crystal; symmetry; functional; remark; energy of mixing from Mg2Nb2S7 and Cd2Nb2S7 in the C2/m structure [meV/atom]
Nb₂CdMgS₇; C2; MS1; doubtful: the cell and its end members may not have kept one structure; 8.632